First-principles data

monoclinic Sn₄In₄Cd (space group Cm, No. 8) / SevenNet-0 (machine-learned potential) / maximum zone-centre phonon frequency ω_max of the modelled cell 86.12 1/cm
brucite-type H₂CoO₂, 2D slab, 2 layers / rev-vdW-DF2 / net magnetic moment μ 0.6 μB per atom
hexagonal MoZrHfN₃ (space group P6₃mc, No. 186), Sn replacing Mo (Sn_Mo), 1 in 8 / DFT-PBEsol / mean density of states in a window of roughly ±0.4 eV centred on E_F 0.448 states/eV per atom
tetragonal MoHf₄Ge₃ (space group I4/mcm, No. 140), (101) facet, 11.7 Å film / OFR2 / mean density of states in a window of roughly ±0.2 eV centred on E_F 0.632 states/eV per atom
tetragonal Ir₂NdGe₂ (space group P4/nmm, No. 129) / DFT-PBEsol / mean density of states in a window of roughly ±0.2 eV centred on E_F 2.579 states/eV per atom / spin polarization ratio near the Fermi energy 5.43 % / highest spin magnetic moment among all atomic sites 0.187 μB
orthorhombic ordered Mo₀.₇₅W₀.₂₅S₂ (space group Imm2, No. 44) / r2SCAN+D3(BJ) / formation energy from the elements -1.1 eV/atom
NbPtSi (space group Pnma), (110) surface, 9.8 Å film / DFT-HSE06 / mean density of states in a window of roughly ±0.2 eV centred on E_F 0.464 states/eV per atom
rhombohedral FeLa₂NaO₆ (space group R3̄, No. 148), Zr replacing La (Zr_La), 1 in 6 / DFT-HSE06 (remark: doubtful) / calculated largest gap near E_F 1.189 eV
Al2MoO6 (space group P42/mnm), (001) surface, 12.9 Å film / DFT-r2SCAN / conduction band minimum below the vacuum level 3.9 eV
monoclinic Ga₆PAs₄Sb (space group Cm, No. 8), neutral As on the Ga site (As_Ga) (site 6 of 6), 36-atom cell, from the pure elements / DFT-r2SCAN / formation enthalpy 2.2 eV
monoclinic AlGa₅AsSb₅ (space group Pm, No. 6), Sn replacing Ga (Sn_Ga) (site 5 of 5), 1 in 20 / SCAN+rVV10 (remark: doubtful: it includes the strain energy of another functional's geometry) / energy of substitution 0.6 eV
plumboselite (Pb₃SeO₅) (space group Cmc2₁, No. 36), Sb replacing Se (Sb_Se), 1 in 4 / DFT-r2SCAN / net spin magnetic moment per cell 1 μB / highest spin magnetic moment among all atomic sites 0.196 μB
Ta10Ge5Si (space group I422) / PET-OMat-S (machine-learned potential) / C44 116.1 GPa / VRH Poisson's ratio 0.251
tetragonal GaW₂Si₃ (space group P4mm, No. 99), neutral vacant W site (Va_W) (next to 1 Ga and 9 Si), 24-atom cell / DFT (LDA) / mean density of states in a window of roughly ±0.4 eV centred on E_F 0.336 states/eV per atom
1T-PtSe₂ (space group P3̄m1, No. 164), neutral native Pt interstitial (Ptᵢ), 27-atom cell, Se-rich / vdW-DF-C09 (remark: doubtful: it includes the strain energy of another functional's geometry) / formation enthalpy 2.9 eV
cubic HgEu (space group Pm3̄m, No. 221), (110) facet, 8.1 Å film / DFT-r2SCAN / E_surf 0.7 J/m²
monoclinic Zr₅C₄N (space group C2/m, No. 12), Ge replacing C (Ge_C) (site 2 of 2), 1 in 12 / DFT-r2SCAN / mean density of states in a window of roughly ±0.4 eV centred on E_F 0.187 states/eV per atom
K4Au4SeS7 (space group Imm2) / DFT-r2SCAN / formation energy from the elements -0.7 eV/atom
monoclinic Nb₂Y₂C₃ (space group C2/m, No. 12) / optB86b-vdW / mean density of states in a window of roughly ±0.2 eV centred on E_F 0.502 states/eV per atom
trigonal GaZnAg (space group P3m1, No. 156), (112̄0) facet, 4.4 Å film / DFT-r2SCAN / E_surf 0.8 J/m²
triclinic InAg₃La₃ (space group P1̄, No. 2), Pb replacing Ag (Pb_Ag) (next to 1 Ag, 1 In and 7 La), 1 in 12 / DFT-PBEsol / energy of substitution -0.7 eV
rhombohedral CuK₂Rb₃As₂ (space group R3̄m, No. 166) / PET-OMat-S (machine-learned potential) / C44 9.48 GPa / maximum zone-centre phonon frequency ω_max of the modelled cell 241.1 1/cm / VRH Poisson's ratio 0.240 / polycrystalline longitudinal sound velocity 2.997 km s⁻¹ / speed of sound (shear waves, polycrystal) 1.753 km s⁻¹ / Debye temperature from elastic wave velocities 178.5 K
monoclinic SnPdSe₄ (space group C2/m, No. 12), 2D slab, 1 layer / HISS / calculated electronic band gap 1.4 eV
monoclinic Sc₁₀Sb₃As₅Se₂ (space group Pm, No. 6) / DFT-PBEsol / formation energy from the elements -1.3 eV/atom
trigonal Ga₂Ni₂LaMg (space group P3̄m1, No. 164), (112̄0) facet, 6.3 Å film / DFT (LDA) / WF 4.1 eV
CdAlSbSe (space group R3m) / r2SCAN+D4 / calculated electronic band gap 0.9 eV
orthorhombic CuYSrS₃ (space group Cmcm, No. 63) / DFT-r2SCAN / unit-cell parameter a 3.935 Å / lattice parameter b 13.00 Å / lattice constant c 10.22 Å
tetragonal SnCaSe₂ (space group P4/mmm, No. 123) / vdW-DF2 / isotropic shear modulus μ (Hill approximation) 26.05 GPa / Young's modulus (Voigt–Reuss–Hill average) 65.01 GPa / C11 78.76 GPa / C12 34.10 GPa / C13 16.26 GPa / C33 95.84 GPa
cubic Mg₂Ca₆N (space group Fm3̄m, No. 225), (111) facet, 5.9 Å film / WC (remark: doubtful: it includes the strain energy of another functional's geometry) / E_surf 0.6 J/m²
triclinic Ge₆TeSe₃S₂ (space group P1, No. 1) / DFT-PBEsol / density ρ 5.467 g/cm^3 / nearest-neighbor distance averaged over all atoms 2.573 Å / unit-cell parameter a 6.777 Å / lattice parameter b 6.805 Å / lattice constant c 6.838 Å / mean bond length at the Se site for 6-fold coordination 2.808 Å
monoclinic ordered Mg₀.₁₂₅Zn₀.₈₇₅S₀.₆₂₅Se₀.₃₇₅ (space group Cm, No. 8) / DFT-PBEsol / calculated largest gap near E_F 1.715 eV / calculated energy of the lowest unoccupied state relative to the highest occupied state 1.715 eV
TiNbO4 (space group Pmma), (100) surface, 3.9 Å film / DFT-r2SCAN / nearest-neighbor distance averaged over all atoms 1.858 Å / film thickness t from the outermost nuclear positions 2.467 Å / minimum interatomic distance 1.821 Å